We ran GFN1-xTB (tight binding) on Bi3SbTe6 (Pm) (+1.5% biaxial strain in the (001) plane) and found that its energy relative to the unstrained cell is 2.498 meV/atom and its mean in-plane stress, positive in tension is 0.874 GPa.
When trigonal WSiGe (P3₂12) (uniaxial [0001] strain of +1.5%, laterally clamped) is calculated with r²SCAN+D3(BJ)-ATM, the energy relative to the unstrained cell is 3.903 meV/atom and the uniaxial stress, positive in tension is 5.800 GPa.
When rhombohedral ordered Ge₀.₄Si₀.₆ (R3m) (biaxial ε∥ = -2.4%, (0001) plane) is calculated with GFN1-xTB (tight binding), the energy relative to the unstrained cell is 14.16 meV/atom and the mean in-plane stress, positive in tension is -4.315 GPa.
We ran PBE+D3(BJ) on Hf2SSe3 (P3m1) (-1% biaxial strain in the (0001) plane) and found that its energy relative to the unstrained cell is 2.340 meV/atom and its mean in-plane stress, positive in tension is -1.554 GPa.
We ran PET-OMat-S (machine-learned potential) on hexagonal Ti₃Co₃Ge₂Si (P6̄) (biaxial ε∥ = -1.5%, (101̄0) plane) and found that its energy relative to the unstrained cell is 5.549 meV/atom and its mean in-plane stress, positive in tension is -4.380 GPa.
We ran DFT-LDA on CdZnO2 (P-4m2) (-1.2% biaxial strain in the (001) plane) and found that its energy relative to the unstrained cell is 0.782 meV/atom and its mean in-plane stress, positive in tension is -0.783 GPa.
When In2GaP3 (Imm2) (+3.38% shear strain between [010] and [100]) is calculated with PET-MAD-S 1.6 (machine-learned potential), the energy relative to the unstrained cell is 2.047 meV/atom and the shear stress is 0.804 GPa.
When trigonal WSSe (P3̄m1) (applied [11̄00]–[112̄0] shear of +1.5%) is calculated with PET-OMat-S+D3(BJ) (machine-learned potential), the energy relative to the unstrained cell is 1.070 meV/atom and the shear stress is 1.229 GPa.